Simulation summary

gaseous Nb(SiMe3)Cl4, name: tetrachloro(trimethylsilyl)niobium
functional: PBE0-D3(BJ)//ωB97X-D3(BJ)
remark: not checked against measurements
vertical ionisation energy (VIE): 8.61 eV
IE_ad (rearranged cation structure): 6.69 eV
electron affinity (vertical): 2.12 eV
electron affinity (adiabatic): 2.58 eV
first VDE of the corresponding monoanion: 2.98 eV

gaseous CoCp(CO)(OH2), name: aqua(carbonyl)(cyclopentadienyl)cobalt
functional: ωB97M-V//ωB97X-D3(BJ)
remark: not checked against measurements; a ground state's spin is unsure; spin-contaminated
vertical ionisation energy (VIE): 6.71 eV
AEA to a weakly bound anionic complex of fragments: 0.95 eV